Simulation summary

β-Si3N4(0001) surface with 6.0 NH2 and 6.0 NH groups per nm², surface N atom (bonded to 2 H and Si, and to Hf of the adsorbate; 0.2 Å above the adsorbate-free surface's top heavy atom) beside the adsorbed product of the step N-H* + Hf(NEtMe)4 → N-Hf(NEtMe)3* + HNEtMe, coverage 0.67 per nm² by r2SCAN on r2SCAN+rVV10 geometries (remark: the product may have lower forms) → Bader charge of N (ground state) -1.62 e, Bader charge of N (with the core hole, counting its charge) -1.43 e